First-principles data

r2SCAN predicts that Zn$_{4}$TeSe$_{2}$S (I$\bar{4}$2m, No. 121) has an rms vibrational amplitude of zinc along a single axis at T = 0 K of 0.048 Å, an rms vibrational amplitude of tellurium along a single axis at T = 0 K of 0.038 Å, an rms vibrational amplitude of selenium along a single axis at T = 0 K of 0.042 Å and an rms vibrational amplitude of sulfur along a single axis at T = 0 K of 0.050 Å. r2SCAN gives NbRhGe (F$\bar{4}$3m, No. 216) an rms vibrational amplitude of niobium along a single axis at T = 0 K of 0.032 Å, an rms vibrational amplitude of rhodium along a single axis at T = 0 K of 0.032 Å and an rms vibrational amplitude of germanium along a single axis at T = 0 K of 0.037 Å. r2SCAN gives Tl$_{2}$TcF$_{6}$ (P$\bar{3}$m1, No. 164) an rms vibrational amplitude of thallium along a single axis at T = 0 K of 0.047 Å, an rms vibrational amplitude of technetium along a single axis at T = 0 K of 0.040 Å and an rms vibrational amplitude of fluorine along a single axis at T = 0 K of 0.075 Å. r2SCAN gives lanthanum calcium borate (C2, No. 5) an rms vibrational amplitude of calcium along a single axis at T = 0 K of 0.047 Å, an rms vibrational amplitude of lanthanum along a single axis at T = 0 K of 0.032 Å, an rms vibrational amplitude of boron along a single axis at T = 0 K of 0.051 Å and an rms vibrational amplitude of oxygen along a single axis at T = 0 K of 0.054 Å. r2SCAN+rVV10 gives K4CdAs2 (R-3m) an rms vibrational amplitude of potassium along a single axis at T = 0 K of 0.071 Å, an rms vibrational amplitude of cadmium along a single axis at T = 0 K of 0.049 Å and an rms vibrational amplitude of arsenic along a single axis at T = 0 K of 0.053 Å. r2SCAN predicts that KSi2N3 (Cmc21) has an rms vibrational amplitude of potassium along a single axis at T = 0 K of 0.047 Å, an rms vibrational amplitude of silicon along a single axis at T = 0 K of 0.038 Å and an rms vibrational amplitude of nitrogen along a single axis at T = 0 K of 0.050 Å. r2SCAN gives LiSmGe (P$\bar{6}$2m, No. 189) an rms vibrational amplitude of lithium along a single axis at T = 0 K of 0.087 Å, an rms vibrational amplitude of samarium along a single axis at T = 0 K of 0.036 Å and an rms vibrational amplitude of germanium along a single axis at T = 0 K of 0.043 Å. r2SCAN gives monoclinic wolframite-type cupric tungstate an rms vibrational amplitude of copper along a single axis at T = 0 K of 0.041 Å, an rms vibrational amplitude of tungsten along a single axis at T = 0 K of 0.027 Å and an rms vibrational amplitude of oxygen along a single axis at T = 0 K of 0.054 Å. r2SCAN gives Sr$_{3}$Pd$_{2}$O$_{6}$ (C2/c, No. 15) an rms vibrational amplitude of strontium along a single axis at T = 0 K of 0.039 Å, an rms vibrational amplitude of palladium along a single axis at T = 0 K of 0.031 Å and an rms vibrational amplitude of oxygen along a single axis at T = 0 K of 0.056 Å. r2SCAN predicts that Ca$_{2}$PF (Pmmn, No. 59) has an rms vibrational amplitude of calcium along a single axis at T = 0 K of 0.051 Å, an rms vibrational amplitude of phosphorus along a single axis at T = 0 K of 0.053 Å and an rms vibrational amplitude of fluorine along a single axis at T = 0 K of 0.065 Å. r2SCAN gives YAg$_{3}$S$_{3}$ (R$\bar{3}$, No. 148) an rms vibrational amplitude of silver along a single axis at T = 0 K of 0.059 Å, an rms vibrational amplitude of yttrium along a single axis at T = 0 K of 0.043 Å and an rms vibrational amplitude of sulfur along a single axis at T = 0 K of 0.056 Å. r2SCAN+rVV10 gives BaSrCa$_{2}$Sb$_{2}$O (I4mm, No. 107) an rms vibrational amplitude of barium along a single axis at T = 0 K of 0.039 Å, an rms vibrational amplitude of strontium along a single axis at T = 0 K of 0.045 Å, an rms vibrational amplitude of calcium along a single axis at T = 0 K of 0.051 Å, an rms vibrational amplitude of antimony along a single axis at T = 0 K of 0.039 Å and an rms vibrational amplitude of oxygen along a single axis at T = 0 K of 0.064 Å. r2SCAN+U predicts that Ca2CoTeO6 (P21/c) has an rms vibrational amplitude of calcium along a single axis at T = 0 K of 0.048 Å, an rms vibrational amplitude of cobalt along a single axis at T = 0 K of 0.040 Å, an rms vibrational amplitude of tellurium along a single axis at T = 0 K of 0.028 Å and an rms vibrational amplitude of oxygen along a single axis at T = 0 K of 0.056 Å. r2SCAN predicts that NaScGe2O6 (C2/c) has an rms vibrational amplitude of sodium along a single axis at T = 0 K of 0.070 Å, an rms vibrational amplitude of scandium along a single axis at T = 0 K of 0.041 Å, an rms vibrational amplitude of germanium along a single axis at T = 0 K of 0.036 Å and an rms vibrational amplitude of oxygen along a single axis at T = 0 K of 0.059 Å. r2SCAN gives ZrO2 (P42/nmc) an rms vibrational amplitude of zirconium along a single axis at T = 0 K of 0.034 Å and an rms vibrational amplitude of oxygen along a single axis at T = 0 K of 0.055 Å. r2SCAN+rVV10 predicts that KAl$_{2}$Br$_{7}$ (P2$_{1}$/c, No. 14) has an rms vibrational amplitude of potassium along a single axis at T = 0 K of 0.079 Å, an rms vibrational amplitude of aluminum along a single axis at T = 0 K of 0.058 Å and an rms vibrational amplitude of bromine along a single axis at T = 0 K of 0.061 Å.